## amorphous SiO2 with 4.1×10¹⁴ OH/cm², reaction O-H* + ZrCl4 → O-ZrCl3* + HCl at a full inhibitor layer of (dimethylamino)trimethylsilane (bound by SiMe3(NMe2) + H* → SiC3H9* + C2H7N; 2.8 per nm²), less one molecule per cell,, 10 Pa gas pressure, 1.45 nm² cell
transition-state theory on r²SCAN+rVV10 results
remark: not checked against measurements; one patch of a glass that a learned potential made; the slab has a lower form; with estimated vibrations
log10 of the net rate per site in s⁻¹, ignoring competing reactions (150 °C): 2.8
log10 of the net rate per site in s⁻¹, ignoring competing reactions (250 °C): 2.3
log10 of the net rate per site in s⁻¹, ignoring competing reactions (350 °C): 1.9